Calculated properties

TiSnS4, (110)-oriented slab, about 8 Å thick (on the ordered crystal's own axes), with Se for the outermost S; HSE06; calculated energy band gap: 1.35 eV
monoclinic Ga2Al3P2As3 (space group Cm), neutral As vacancy defect (Vac_As) (site 2 of 3), 30-atom cell; LDA (remark: doubtful: the moment doesn't fit the electron count, so bands are partly filled on this k-mesh); cell spin magnetic moment: 0.878 Bohr magnetons; highest spin moment of any atom: 0.328 Bohr magnetons
monoclinic Zn4Se2STe (space group Pm); RPBE (remark: doubtful: it includes the strain energy of another functional's geometry); mixing energy relative to Zn4Se3Te and Zn4S3Te in the Amm2 structure: 3.715 meV per atom
triclinic AlIn3Ga2As6 (space group P1); MACE-MPA-0 (machine-learned potential); shear modulus (VRH average): 25.04 GPa; isotropic Young's modulus in the Voigt–Reuss–Hill (VRH) scheme: 65.64 GPa; maximum zone-centre phonon frequency ω_max of the modelled cell: 322.1 cm^-1; mixing energy relative to In2GaAs3 and Al2GaAs3 in the Imm2 structure: 7.884 meV per atom
rutile SnO2 (space group P42/mnm), (001) surface, 4.9 Å film; revPBE+D3(BJ); calculated energy band gap: 0.27 eV [expt.: bulk SnO2 (P42/mnm): band gap 3.54 eV]
HfZrNbN3 (space group P3m1), (11-20) surface, 6.3 Å film; PBEsol; WF: 3.19 eV
orthorhombic ordered W0.5Mo0.5Si2 (space group Cmmm); MACE-MPA-0 (machine-learned potential); lowest optical phonon frequency at Γ (imaginary shown as negative): 144.3 cm^-1
orthorhombic YIn2N3 (space group Immm), (010) surface, 9.7 Å film; PBEsol (remark: doubtful: it includes the strain energy of another functional's geometry); surface energy per unit area: 0.96 J m⁻²
trigonal ordered Sc0.5Al0.5N (space group P3m1), (11-20) surface, 10.0 Å film; revPBE; ionization potential: 4.12 eV
berndtite (SnS2) (space group P-3m1), two-dimensional structure, 4 layers; r2SCAN+D3(BJ); electron affinity: 5.15 eV [expt.: SnS2 (P-3m1): electron affinity 4.16 eV (single crystal, 300 K, slight surface contamination, possible band bending, XPS and IPES)]
trigonal ordered In0.5Al0.5As (space group P3m1), (11-20) surface, 4.1 Å film; LDA; ionization potential: 5.61 eV
orthorhombic Ta2O5 (space group Cmmm), (100) surface, 3.9 Å film; r²SCAN; surface energy per unit area: 0.67 J m⁻²
Ba3ZnP2S (space group P4/mmm), (110) surface, 13.2 Å film; PBEsol (remark: doubtful: it includes the strain energy of another functional's geometry); surface energy per unit area: 0.44 J m⁻²
IrCuAl2, (110)-oriented slab, about 8 Å thick, with Pt for the outermost Al; PBEsol; average DOS within approximately ±0.2 eV of the Fermi level: 0.646 states/eV per atom
rutile TiO2, Ta at the Ti position (Ta_Ti), under -1% of biaxial strain in the (001) plane, 25% Ta; PBE; cell spin magnetic moment: 0.914 Bohr magnetons; highest spin moment of any atom: 0.270 Bohr magnetons
rhombohedral ordered Hf0.5Ti0.5C (space group R-3m), (10-10) surface, 3.6 Å film; PBEsol; electron affinity: 3.47 eV